LaYTiO5 in #62 / r2SCAN meta-GGA / V/N 14.4 Å³/atom
KSnNb2N5 in #62, spin-unpolarized / r2SCAN meta-GGA / V/N 15.9 Å³/atom
Sr4Ga6O9Cl8 in R-3 / r2SCANh / V/N 17.8 Å³/atom
YCrNbO7 in #14 / r2SCAN+rVV10 / V/N 14.3 Å³/atom
NbWMn4 in #216 / r2SCAN meta-GGA / V/N 14.1 Å³/atom
CuWO3 in #8 / r2SCAN meta-GGA / V/N 13.5 Å³/atom
MgGa2TiO6 in #2 / r2SCAN+rVV10 / V/N 10.8 Å³/atom
Fe4CoPd6Pt7 in #38 / r2SCAN meta-GGA / V/N 14.4 Å³/atom
BaNiAlSi2 in R-3m / r2SCAN meta-GGA / V/N 20.1 Å³/atom
zinc-blende BeSe / r2SCAN meta-GGA / V/N 17.2 Å³/atom
MgCN2 in #62 / r2SCAN+rVV10 / V/N 10.4 Å³/atom
TiBN2 in #26 / r2SCAN meta-GGA / V/N 8.7 Å³/atom